{"compound": "Ti₆Ir₇Al₁₆", "space_group": "Fm3̄m, no. 225", "system": "Rh dopant on an Ir site (Rh_Ir) (site 2 of 2), 1 out of 7", "method": "GGA-PBEsol", "density of states within about 0.4 eV of the Fermi level [states/eV per atom]": 0.542}
{"compound": "In₇PAs₆", "space_group": "P1, no. 1", "system": "Sb dopant on an As site (Sb_As) (site 2 of 6), 1 out of 12", "method": "LAK", "remark": "doubtful: it includes the strain energy of another functional's geometry", "substitution energy [eV]": 0.5}
{"compound": "CsNiF₃", "space_group": "R3m, no. 160", "system": "neutral Ni vacancy (V_Ni) (site 2 of 2), 30-atom host supercell", "method": "r²SCAN", "net spin moment of the cell [μB]": 4, "largest spin moment on one atom [μB]": 2.120}
{"compound": "CaRhCu₄", "space_group": "F4̄3m, no. 216", "system": "neutral Rh vacancy (V_Rh), 24-atom host supercell", "method": "HISS", "density of states within about 0.4 eV of the Fermi level [states/eV per atom]": 0.288}
{"compound": "SrScIn", "system": "film, in (100) orientation,, approximately 7 Å thick, indexed in the ordered unit cell, with Sn on the outermost In sites", "method": "optB88-vdW", "computed band gap [eV]": 0.0}
{"compound": "chalcopyrite CuBSe₂", "space_group": "I4̄2d, no. 122", "system": "Bi dopant on a Se site (Bi_Se), dopant: Bi, 5%", "method": "LDA", "remark": "doubtful", "net spin moment of the cell [μB]": 0.002, "largest spin moment on one atom [μB]": 0.001}
{"compound": "BaOsF₆", "space_group": "R3̄, no. 148", "system": "(112̄0) surface plane, 7.5 Å thin film", "method": "HSE06", "magnetic moment [μB per atom]": 0.2}
{"compound": "Rh", "system": "film, in (001) orientation,, thickness t ≈ 9 Å", "method": "LDA", "work function [eV]": 5.5}
{"compound": "Ag2CdSnSTe3", "space_group": "Cm", "system": "Zn substituting for Cd, 1 in 4", "method": "r²SCAN", "lattice constant a [Å]": 8.700, "lattice constant b [Å]": 8.905, "lattice constant c [Å]": 7.687, "mean distance from the doped site to its 4 nearest neighbours [Å]": 2.625, "change in volume per atom [%]": -1.389}
{"compound": "ordered Mg₀.₄Cd₀.₆S₀.₈Se₀.₂", "space_group": "R3m, no. 160", "system": "(112̄0) surface plane, 8.2 Å thin film", "method": "HSE12s", "computed band gap [eV]": 3.0}
{"compound": "NiAs-type NiTe", "space_group": "P6₃/mmc, no. 194", "method": "HISS", "computed band gap [eV]": 0.0}
{"compound": "In7GaSe6S2", "space_group": "P1", "system": "neutral Ga interstitial, 32-atom cell, from the pure elements", "method": "LDA", "remark": "doubtful: it includes the strain energy of another functional's geometry", "formation energy [eV]": 1.1}